Calculated properties

optB88-vdW run on Cl1 H1 O1 Sr1 (space group P3m1, #156) finished: calculated E_gap = 4.75 eV
r2SCAN meta-GGA run on Au1 Pb1 Sc1 Se3 (space group P2_1/m, #11) finished: density ρ = 7.853 g/cm3, mean nearest-neighbour distance = 2.720 Å, unit cell dimension a = 7.840 Å, unit cell dimension b = 3.995 Å, lattice parameter c = 9.705 Å, conventional-cell β = 107.4 °